First-principles data

OOH adsorbed on Ru(0001) precovered with 11.8 O per nm², 1.02 nm² cell by rev-vdW-DF2 (remark: this method missed its lab check on clean surfaces; an adsorbed state may be short-lived; a bond is so stretched that an adsorbate may be little more than its pieces; includes a transfer of charge that depends on the cell, and is probably overstated) → adsorption energy relative to that on the clean surface (positive = destabilized) 0.77 eV